- P42/nmc tetragonal HfO$_{2}$ containing 12.5% scandium and 6.25% molybdenum on the metal sites, unstressed, disorder represented by a single Hf$_{26}$Sc$_{4}$Mo$_{2}$O$_{64}$ quasirandom cell: r2SCAN meta-GGA (remark: the same calculation in r2SCAN+rVV10 missed its lab check; the tetragonal cell is distorted, and is tetragonal only on average) total energy difference with respect to the polar Pca2_1 polymorph 27.3 meV per formula unit
- iridium(IV) oxide [P4$_{2}$/mnm, no. 136], Be$_{Ir}$ defect, Δμ$_{i}$ ≤ 0 and vacancy E$_{f}$ ≥ 0 as the only bounds on the rich limits, no limits from other compounds: PBEsol on r2SCAN geometries (remark: not checked against measurements) Be impurity formation energy in the Ir-rich limit, referenced to bulk Be -2.48 eV, Be impurity formation energy in the O-rich limit, referenced to bulk Be -5.14 eV
- H/Si(001)-(2×1) surface subjected to −1.5% in-plane biaxial strain, neutral In atom on Si's site, 2.29 nm² surface cell: r2SCAN+rVV10 Hirshfeld charge of the In atom (in the top atomic layer) 0.18 e, Hirshfeld charge of the In atom (in the second atomic layer) 0.10 e, Hirshfeld charge of the In atom (in the third atomic layer (between the dimer rows)) 0.10 e, Hirshfeld charge of the In atom (in the third atomic layer (under a dimer row)) 0.10 e, Hirshfeld charge of the In atom (in the fourth atomic layer (between the dimer rows)) 0.10 e, Hirshfeld charge of the In atom (in the fourth atomic layer (under a dimer row)) 0.08 e
- (101) surface of α-cristobalite SiO$_{2}$ bearing 2.4 trimethylsiloxy and 2.4 OH groups per square nanometer, O atom (in a molecule with no bond to the surface; bonded to P; accepting an H bond from O) of intact adsorbed BuPO3H2, coverage 0.61 × 10¹⁴ cm⁻²: PBEsol ΔSCF on r2SCAN+rVV10 geometries (remark: its lab check passed, but had no case like this; one of several forms of this termination) O 1s binding energy (referenced to the vacuum level of the adsorbate-free surface, calibrated to one measured line) 535.88 eV, E$_{B}$(O 1s) − E$_{B}$(substrate O 1s) -1.34 eV
- reaction Ru(cymene)(chd)* → Ru(cyclo[CH2CHCHCHCHCH])(cymene)* + H* on Ru(0001) precovered with 5.7 CO per nm², 1.59 nm² cell, chd: 1,3-cyclohexadiene, cymene: p-cymene: optB88-vdW//rev-vdW-DF2 (remark: the same calculation in rev-vdW-DF2 missed its lab check on clean surfaces' barriers) activation barrier relative to the adsorbed reactant 0.76 eV, coverage-induced shift of the transition-state energy from its clean-surface value, both relative to the gas phase -0.28 eV
- wurtzite AlN [P63mc], Si on Al's site next to a vacancy of N, net spin 0 μB at charge 0 and 1 μB at charge -1: HISS (remark: from an extrapolated curve; such barriers missed their lab check, and real ones can be far lower) classical electron-capture energy barrier from the crossing of the configuration-coordinate curves, initial charge 0 0.05 eV
- Mo((CH$_{3}$)$_{3}$CN)2(N(CH$_{3}$)$_{2}$)2* → Mo((CH$_{3}$)$_{3}$CN)2(CH$_{3}$NCH$_{2}$)(N(CH$_{3}$)$_{2}$)* + H* on Mo(110) with 4.6 CN/nm² preadsorbed, 1.75 nm² surface supercell: RPBE//rev-vdW-DF2 (remark: the surface itself rearranges; the layer rearranges into a higher form than its reference, and a lower one may exist) E$_{a}$,app (from the gas-phase reactant) 3.22 eV
- cubic boron monoarsenide, Pd$_{B}$ defect: HSE06 hybrid DFT highest stable defect charge state 1 e, lowest thermodynamically stable charge state -1 e
- HfO2 [Pca21], Y on Hf's site, charge 0, spin 1/2, about C1 symmetry, nucleus: Hf with 7 O at 2.03 to 2.25 Å, 2.25 Å from the atom with the most spin: PBEsol on HSE06 geometries (remark: a lower, rearranged state exists; the defect's images may have set the spin's place; the electron may be partly the host's own; the isotropic part lacks core polarization) ¹⁷⁷Hf Fermi contact hyperfine interaction -7.34 MHz, dipolar ¹⁷⁷Hf hyperfine coupling constant T (A∥ = a$_{iso}$ + 2T) 0.43 MHz
- SiC [P63mc], Cu on Si's site at the threading edge (a-type) dislocation, 4H polytype, Burgers vector 1/3⟨11-20⟩, line along [0001], glide plane (1-100), lowest core structure found, one defect per 10.1 Å of line: r2SCAN meta-GGA nearest-neighbour distance of Cu in the bulk, charge state -1 1.98 Å, Löwdin charge of Cu in the bulk, charge state -1 1.12 e, Hirshfeld-projected atomic moment of copper in the bulk for defect charge -1 0.62 Bohr magnetons
- ScAl$_{7}$N$_{8}$ (scandium aluminum nitride) [Cm, no. 8], Re$_{Al}$ defect, ordered-alloy cell, site 2a, N coordination number 4, mean interatomic distance to these N atoms 1.91 Å: r2SCAN meta-GGA (remark: this charge state isn't settled) net atomic charge of Re from Bader analysis, defect charge state +1 1.65 e, net atomic charge of Re from Bader analysis, defect charge state 0 1.30 e, net atomic charge of Re from Bader analysis, defect charge state -1 0.91 e, net atomic charge of Re from Bader analysis, defect charge state -2 0.43 e, net atomic charge of Re from Bader analysis, defect charge state -3 -0.11 e
- single Bi atom adsorbed at a close-packed step of Ag(100): transition-state theory on RPBE with r2SCAN+rVV10's prefactor (remark: the same calculation in r2SCAN+rVV10 missed its lab check on barriers) terrace site-to-site jump frequency per path at 25 °C 34 s⁻¹, terrace site-to-site jump frequency per path at 100 °C 4800 s⁻¹, terrace site-to-site jump frequency per path at 250 °C 1.3e+06 s⁻¹, terrace site-to-site jump frequency per path at 400 °C 3e+07 s⁻¹
- Ga vacancy decorated with H near the interface of an Al$_{2}$SiO$_{5}$ overlayer on GaN(0001), 3.5 Å from the Al$_{2}$SiO$_{5}$/Ga-face GaN(0001) interface (interface 1), on the GaN side: HSE06 hybrid DFT (remark: one site in one model; the defect moves or rebonds away from this site; includes a wider rearrangement of the stack; not checked against measurements) E$_{b}$(H) at constant q = +2 (vs. free H atom, E$_{b}$ > 0 means bound) 3.88 eV
- the reaction Ru(acac)3(g) + 4 Al(CH3CH(CH2)CH3)3(g) → RuAl(s) + 3 Al(CH3CH(CH2)CH3)2(acac)(g) + 6 CH3C(CH2)CH3(g) + 3 H2(g), acac: acetylacetonate: RPBE//rev-vdW-DF2 (remark: this method missed its lab check, putting depositions too far uphill) electronic energy change of the reaction, ΔE -5.02 eV, Gibbs free energy of reaction at 200 °C and 1 bar partial pressure of each gas -10.60 eV, Gibbs free energy of reaction at 300 °C and 1 bar partial pressure of each gas -11.59 eV, Gibbs free energy of reaction at 400 °C and 1 bar partial pressure of each gas -12.59 eV
- gaseous GaCpCl2, name: dichloro(cyclopentadienyl)gallium: binary-encounter-Bethe (BEB) theory on G0W0 levels//ωB97X-D3(BJ) (remark: this method missed its lab check) peak total electron-impact ionisation cross-section 21.1 Å²
- low-density amorphous InGaZnO$_{4}$ (5.53 g/cm³), O atom (neighbours Zn at 1.89 Å (which has 4 O), Zn at 1.94 Å (4 O), In at 2.19 Å (6 O), In at 2.21 Å (5 O)), pristine structure from quench run 5, 1 eV line broadening, absolute energy scale set by the measured peak of ZnO: LAK with a full core hole on r2SCAN geometries (remark: such values missed their lab check; a learned potential made the glass) O K-edge absorption threshold (taken at a cross-section of 0.25 Mb) 531.59 eV, absorption-weighted mean photon energy ⟨E⟩ at the O K edge from 528 to 548 eV 538.60 eV, E$_{peak}$ (O K-edge XAS, peak 1 of 3) 534.8 eV, O K-edge NEXAFS peak energy (2nd peak out of 3) 537.2 eV, energy position of peak 3 of 3 in the O K-edge absorption spectrum 541.2 eV
- hydrogenated amorphous SiC with 42 atomic percent hydrogen (simulated as Si$_{40}$C$_{44}$H$_{60}$), reaction Si-C + H2S → Si-SH + H-C of one molecule with one Si-C bond, single 1.9 Å bond chosen for low E$_{TS}$, 4 C around the attacked Si and 4 Si around the leaving C, whose other bonds make 86°, 121° and 122° with this one: transition-state theory on r2SCAN+rVV10 (remark: not checked against measurements; the glass is a bond-switching model; may be several orders of magnitude too high; rough, as the saddle's unstable mode wasn't resolved; no tunnelling or back reaction) log10(k/s⁻¹) at 25 °C, with the molecule already next to the bond -5.4, log10 of the rate in s⁻¹, normalized per bond, at the equilibrium gas loading for 1 bar and 25 °C -19.5
- bixbyite In2O3 [Ia-3], Ga on In's site next to N on O's site, charge +1, on the In site with 6 O at 2.13 to 2.23 Å, atom: Ga with 1 N at 1.92 Å and 5 O at 1.96 to 2.36 Å, part of the defect: PBEsol ΔSCF on r2SCAN geometries (remark: such values missed their lab check, which had only other elements) Ga 2p BE shift referenced to the gallium-on-indium defect with charge 0 0.31 eV
- α-aluminum(III) oxide [R$\bar{3}$c, no. 167], Sc$_{Al}$ defect, charge -1, spin 1/2, about C1 symmetry, nucleus: Al with 6 O at 1.84 to 2.00 Å, 2.85 Å from the atom with the most spin: HSE06 hybrid DFT (remark: the isotropic part lacks core polarization) ²⁷Al isotropic hyperfine coupling constant 6.95 MHz, ²⁷Al anisotropic hyperfine constant b (A∥ = a + 2b) 0.59 MHz
- B1 magnesium monoxide, (Na$_{Mg}$ + H$_{i}$) complex, charge -1, spin 1/2, about C3v symmetry, nucleus: H with 1 Na at 1.84 Å, 3 Mg at 1.86 Å and 4 O at 1.95 to 2.00 Å, part of the defect and with the most spin: HSE06 hybrid DFT (remark: this charge is never the stable one) eigenvalue of A(¹H) closest to zero 1246 MHz, middle principal ¹H HFC value by magnitude 1247 MHz, ¹H principal hyperfine coupling constant (largest in magnitude) 1247 MHz
- Mg substituting for Ni at the (011) twin boundary in MnP-type NiSi, 1.51 solute atoms per nm²: DFT (PBEsol) (remark: not checked against measurements) segregation energy at the most favorable site relative to the corresponding bulk NiSi site, negative if segregating -0.79 eV
- amorphous In-Ga-Zn oxide (In:Ga:Zn = 10:1:1), O atom (neighbours Ga at 1.85 Å (which has 4 O), In at 2.05 Å (4 O), In at 2.46 Å (6 O); 3.06 Å from the defect) at an O vacancy (charge +1; the missing O was bonded to 3 In; nearest metals In at 2.2 Å, In at 2.3 Å, In at 2.8 Å, Zn at 3.6 Å and In at 3.7 Å): LAK on r2SCAN geometries (remark: a learned potential made the glass; it may ionize in a larger cell; this form is never the stable one in HSE06) integrated s spin density within the atom's PAW sphere 0.005 electrons, p-orbital spin population in the atom's PAW sphere 0.056 electrons
- Si(110), with one H on each top Si atom, then modified (added HCl: 0.8 per nm²), recoil ejection of SiH2 from the surface, kick along the outward normal to the group SiH2 as a whole, which has 2 Si-Si bonds to the surface and whose Si lies 1.36 Å below the highest atom, 1.25 nm² cell at 0 K: HSE06 on r2SCAN geometries (remark: the same calculation in r2SCAN missed its lab check on differences between elements' cohesive energies) single-point removal energy of neutral SiH$_{2}$ with no geometry optimization 5.25 eV
- substitutional Zn at the B site with an adjacent H adatom in a freestanding h-BN monolayer: HSE06 hybrid DFT (remark: depends on the cell's size; not checked against measurements) binding energy of the complex for neutral defects (isolated defects minus complex) 4.34 eV
- amorphous Ga-Zn-O with Ga:Zn = 2:1, Ga atom (bonded to 4 O; 3.49 Å from the defect) at interstitial H (charge -1; as a hydroxyl; nearest metals Ga at 2.4 Å, Ga at 2.6 Å, Ga at 2.9 Å, Zn at 3.0 Å and Ga at 3.1 Å): r2SCAN meta-GGA (remark: not checked against measurements; a learned potential made the glass; metals trap two of the electrons; without the cell's charged background, about 0.2 eV higher per unit of positive charge; with the core hole its sign may differ) initial-state Ga 1s binding energy relative to the average for gallium in the defect-free film 0.02 eV, Ga 1s BE shift (initial state only, same atom, defective minus pristine) -0.47 eV
- Ti$_{2}$CN [I4$_{1}$/amd, no. 141], Y$_{Ti}$ defect, chemically ordered alloy: RPBE on r2SCAN geometries (remark: not checked against measurements) dissolution energy of Y with elemental bulk Y and Ti as reference states 2.18 eV
- amorphous In-Ga-O with In:Ga = 1:1, O atom (bonded to 2 In and 1 Ga; 2.93 Å from the defect) at interstitial H (charge +1; as a hydroxyl; nearest metals Ga at 2.3 Å, Ga at 2.4 Å, Ga at 2.7 Å, Ga at 2.8 Å and In at 2.9 Å): r2SCAN meta-GGA (remark: not checked against measurements; a learned potential made the glass; without the cell's charged background, about 0.2 eV higher per unit of positive charge; with the core hole its sign may differ) initial-state O 1s binding energy relative to the average for oxygen in the defect-free film 0.02 eV, O 1s BE shift (initial state only, same atom, defective minus pristine) 0.15 eV
- near-interfacial N_Si defect with H incorporated in HfO$_{2}$-on-Si(001), 8.2 Å deep in Si, interface 2, bottom Si(001)/HfO$_{2}$ interface: TASK (remark: one site in one model; one charge is only metastable; the same calculation in HSE06 missed its lab check) (+2/+1) charge transition level above the Si VBM -0.52 eV
- H-terminated Ge(110) (one H per surface Ge atom), etch step (*Ge)(*GeH)2Ge• + CH3Cl(g) → (*Ge)(*GeH)2GeCl + CH3(g) (the dangling bond taking Cl from CH3Cl), 1.36 nm² supercell: HSE06-D3(BJ)//r2SCAN+rVV10 with a CCSD(T) cluster correction (remark: not checked against measurements) adsorption energy ΔE$_{ads}$ of the unreacted species (more negative = more strongly bound) -0.23 eV, ΔE (separated reactants → separated products) -0.11 eV, reaction energy before product desorption (relative to isolated reactants) -0.26 eV, desorption energy of the gas-phase product 0.14 eV
- gas-phase dissociative electron attachment e⁻ + CuF(hfac) → Cu(hfac) + F⁻, hfac: hexafluoroacetylacetonato: ωB97M-V//ωB97X-D3(BJ) (remark: not checked against measurements) thermodynamic energy threshold E$_{thr}$ at 0 K 0.30 eV
- hafnium zirconate [Pc, no. 7], (v$_{O}$ + v$_{O}$) complex, on the O site with 2 Hf + 2 Zr neighbours at a mean 2.19 Å and the O site with 2 Hf + 2 Zr neighbours at a mean 2.19 Å, net spin 1 μB at charge -1 and 0 μB at charge -2, metastable configuration at charge -2: HSE06 hybrid DFT (remark: one charge is never the lowest (negative U); the host also self-traps holes; such energies were too low in their lab check) vertical luminescence energy for valence-band hole capture, initial defect charge -2 4.48 eV
- wurtzite ZnO [P63mc], Cu on Zn's site next to N on O's site, charge +3, spin 1/2, about Cs symmetry, nucleus: O with 4 Zn at 1.91 to 2.10 Å, 4.01 Å from the atom with the most spin: r2SCAN on HSE06 geometries (remark: may be spin-contaminated) ¹⁷O quadrupole coupling constant -0.94 MHz, site spin magnetisation (Voronoi-cell integration) -0.008 electrons